- MgSnVCl6 (magnesium tin vanadium chloride) in P-31c, #163: r2SCAN+U shifted to the HSE06 gap long-wavelength limit of the optical refractive index n∞ 1.94, electronic dielectric constant 3.76, refractive index at 589 nm 2.00, optical birefringence (λ → ∞) 0.008, birefringence at 589 nm 0.011, V-number 19
- SrIn4Se7 (strontium indium selenide) in Pmn21, #31: r2SCAN+rVV10 shifted to the HSE06 gap long-wavelength limit of the optical refractive index n∞ 2.51, electronic dielectric constant 6.31, refractive index at 589 nm 2.79, optical birefringence (λ → ∞) 0.158, birefringence at 589 nm 0.196, energy at which direct absorption first reaches 1 per micrometre 2.27 eV
- Li6I5Br in C2/m, #12: r2SCAN+rVV10 shifted to the HSE06 gap long-wavelength limit of the optical refractive index n∞ 1.99, electronic dielectric constant 3.97, refractive index at 589 nm 2.05, optical birefringence (λ → ∞) 0.001, birefringence at 589 nm 0.001, V-number 26
- C20H32O2Si4 in P-1, #2: r2SCAN+rVV10 shifted to the HSE06 gap long-wavelength limit of the optical refractive index n∞ 1.68, electronic dielectric constant 2.81, refractive index at 589 nm 1.71, optical birefringence (λ → ∞) 0.203, birefringence at 589 nm 0.231, V-number 30
- C11H10CuN4O5 in P-1, #2: r2SCAN+rVV10 shifted to the HSE06 gap long-wavelength limit of the optical refractive index n∞ 1.77, electronic dielectric constant 3.14, refractive index at 589 nm 1.81, optical birefringence (λ → ∞) 0.443, birefringence at 589 nm 0.483, V-number 27
- GaTe (gallium telluride) in R-3m, #166: r2SCAN+rVV10 shifted to the HSE06 gap long-wavelength limit of the optical refractive index n∞ 2.99, electronic dielectric constant 8.95, refractive index at 589 nm 3.40, optical birefringence (λ → ∞) 0.083, birefringence at 589 nm 0.071, energy at which direct absorption first reaches 1 per micrometre 1.76 eV; vs experiment: GaTe (C2/m): electronic permittivity 6.2
- YTaIr2Sb2 in Pmn21: r2SCAN shifted to the HSE06 gap long-wavelength limit of the optical refractive index n∞ 3.81, electronic dielectric constant 14.5, refractive index at 589 nm 4.89, optical birefringence (λ → ∞) 0.059, birefringence at 589 nm 0.196, energy at which direct absorption first reaches 1 per micrometre 1.94 eV
- Rb6VCl8 (rubidium vanadium chloride) in Fm-3m, #225: r2SCAN+U+rVV10 shifted to the HSE06 gap long-wavelength limit of the optical refractive index n∞ 1.55, electronic dielectric constant 2.40, refractive index at 589 nm 1.57, V-number 47, energy at which direct absorption first reaches 1 per micrometre 5.61 eV, calculated optical absorption onset relative to Eg 2.07 eV
- Tl2PbTe2 (thallium lead telluride) in R-3m, #166: r2SCAN+rVV10 shifted to the HSE06 gap long-wavelength limit of the optical refractive index n∞ 4.38, electronic dielectric constant 19.2, refractive index at 589 nm 7.29, optical birefringence (λ → ∞) 0.148, birefringence at 589 nm 0.551, energy at which direct absorption first reaches 1 per micrometre 1.43 eV
- Y2BiH3 (yttrium bismuth hydride) in C2/m, #12: r2SCAN shifted to the HSE06 gap+SOC long-wavelength limit of the optical refractive index n∞ 4.12, electronic dielectric constant 17.0, refractive index at 589 nm 3.55, optical birefringence (λ → ∞) 0.454, birefringence at 589 nm 1.010, energy at which direct absorption first reaches 1 per micrometre 0.46 eV
- MgCrO4·5H2O in P-1: r2SCAN+rVV10 shifted to the HSE06 gap long-wavelength limit of the optical refractive index n∞ 1.71, electronic dielectric constant 2.92, refractive index at 589 nm 1.75, optical birefringence (λ → ∞) 0.023, birefringence at 589 nm 0.025, V-number 23
- FrLiTe (francium lithium telluride) in P4/nmm, #129: r2SCAN+rVV10 shifted to the HSE06 gap long-wavelength limit of the optical refractive index n∞ 2.21, electronic dielectric constant 4.87, refractive index at 589 nm 2.37, optical birefringence (λ → ∞) 0.024, birefringence at 589 nm 0.040, energy at which direct absorption first reaches 1 per micrometre 2.79 eV
- C15H14F2N2Si in P-1, #2: r2SCAN+rVV10 shifted to the HSE06 gap long-wavelength limit of the optical refractive index n∞ 1.90, electronic dielectric constant 3.59, refractive index at 589 nm 2.07, optical birefringence (λ → ∞) 0.619, birefringence at 589 nm 0.948, energy at which direct absorption first reaches 1 per micrometre 2.69 eV
- Dy3Cu3Sb4 in I-43d: r2SCAN shifted to the HSE06 gap (remark: 4f levels left out) long-wavelength limit of the optical refractive index n∞ 4.60, electronic dielectric constant 21.2, refractive index at 589 nm 5.08, energy at which direct absorption first reaches 1 per micrometre 0.82 eV, calculated optical absorption onset relative to Eg 0.22 eV, energy at which direct absorption first reaches 10 per micrometre 1.42 eV
- Ba3Ti4O9 in C2: r2SCAN+U shifted to the HSE06 gap long-wavelength limit of the optical refractive index n∞ 2.37, electronic dielectric constant 5.64, refractive index at 589 nm 3.12, optical birefringence (λ → ∞) 0.179, birefringence at 589 nm 0.596, energy at which direct absorption first reaches 1 per micrometre 1.71 eV
- SrMn2F6 (strontium manganese fluoride) in C2/m, #12: r2SCAN+U shifted to the HSE06 gap long-wavelength limit of the optical refractive index n∞ 1.44, electronic dielectric constant 2.08, refractive index at 589 nm 1.45, optical birefringence (λ → ∞) 0.008, birefringence at 589 nm 0.009, V-number 77